Compound, Space group, Method, Remark, Result
LaNiO₄, P1̄, GW (G0W0@r²SCAN), -, theoretical Eg^dir 2.02 eV; theoretical E_gap with SO coupling 1.85 eV; spectral weight of the quasiparticle peak at the VBM 0.68; quasi-particle pole strength at the conduction band bottom 0.63
Ni₂KRb₂F₇, I4/mmm, r²SCAN+U shifted to the HSE06 gap, -, "direct absorption edge (α = 1 μm⁻¹) 6.49 eV; theoretical absorption onset energy minus bandgap 0.23 eV; direct absorption edge (α = 10 μm⁻¹) 6.65 eV; linear absorption coefficient (direct transitions, 589 nm) 0.00 per μm; ideal solar conversion efficiency of a 0.5 micron thick PV cell without phonon-assisted absorption 0.0 %"
Cr₃MoV₂, Cmmm, DFT (r2SCAN), -, volume-normalised absorption cross-section of a small spherical particle in water over 400–700 nm 7.0 μm²/μm³; volume-normalised absorption cross-section of a small spherical particle in water over 700–1350 nm 5.0 μm²/μm³
MoInSbO₆, P4₂nm, DFT (r2SCAN), -, magnitude of CQ(Mo) 7.63 MHz; highest Mo NQR frequency 2.18 MHz; principal EFG component Vzz at the Sb site 5.62 ×10²¹ V/m²; η of the EFG at Sb 0.13; magnitude of CQ(Sb) 73.8 MHz; highest Sb NQR frequency 22.1 MHz
CrZr2Se4, C2/m, DFT (r2SCAN), -, magnitude of CQ(Zr) 16.0 MHz; highest Zr NQR frequency 4.79 MHz
ordered Mg₀.₇₅Hg₀.₂₅Cl₂, R3̄m, r²SCAN+rVV10, -, E_f -1.86 eV atom⁻¹
GaPtSr₂N, P2₁/m, DFT (r2SCAN), -, stiffness coefficient c11 85.9 GPa; stiffness coefficient c12 66.5 GPa; stiffness coefficient c13 36.0 GPa; stiffness coefficient c22 78.7 GPa; stiffness coefficient c23 34.5 GPa; stiffness coefficient c33 61.5 GPa
ordered Sr₀.₅Ca₀.₅Pt₅, Pmmm, DFT (r2SCAN), "metallic, and in good metals electrons carry most of the heat", Pugh's ratio B/G 2.36; longitudinal speed of sound 4.25 km s⁻¹; transverse speed of sound 2.21 km s⁻¹; average speed of sound 2.48 km s⁻¹; Debye temperature 279 K; minimal lattice thermal conductivity (k_min) 0.69 W/(m K)